Li3InO3 in R-3, interstitial hydrogen (H_{i}) | the study of a defect in HSE06 (on r2SCAN+rVV10's structures) | interstitial hydrogen's donor level below the conduction-band bottom, by HSE06 0.12 eV | defect's acceptor level by HSE06, above the valence-band top 4.71 eV | defect's deepest level by HSE06, from the nearer band edge 0.12 eV